{"compound": "free-standing HfO2 slab (parent phase: tetragonal P42/nmc, orientation: (001), cation layers: 6)", "system": "indexed with a = 3.6 Å, b = 3.6 Å, c = 5.2 Å, coverage of 2 HCl per 25 Å² on each surface", "method": "r2SCAN+rVV10", "remark": "not checked against measurements; sensitive to the arrangement of H; the k-mesh can miss a band edge", "IP (average of both sides) [eV]": 8.09, "E_vac − E_CBM averaged over both faces [eV]": 3.90, "calculated energy gap (counting any surface states) [eV]": 4.19}
{"compound": "clean Ru(0001)", "system": "RuO4 adsorbed on a full inhibitor layer of aniline (bound by aniline → C6H6N* + ½ H2; 1.9 per nm²), less one molecule per cell,, in-plane cell area 1.57 nm²", "method": "rev-vdW-DF2//r2SCAN+rVV10", "remark": "not checked against measurements", "adsorption energy for molecular (undissociated) adsorption, negative if favourable [eV]": -4.11}
{"compound": "reaction SiCH2CHCH2* → CH2CHCH2* + Si* on Si-terminated MnP-type RhSi(011) (axes b < a < c)", "method": "r2SCAN+rVV10//rev-vdW-DF2", "remark": "not checked against measurements", "ΔrE for separately adsorbed species [eV]": 0.00}
{"compound": "SiHOC(CH3)(CHC(CH3)(O))* → SiH* + acac* on Mo(111)", "system": "acac: acetylacetonate", "method": "RPBE//rev-vdW-DF2", "remark": "the barrier may be far too high, as the path may not begin at the reactant's lowest pose; no saddle, as the path falls straight to the products", "top of the proposed energy profile, referenced to the adsorbed reactant [eV]": 0.35}